First-principles data

Q: What does HSE give for a sheet of Bi4Sb2Se9?
A: The conduction band minimum below the vacuum level is 4.78 eV.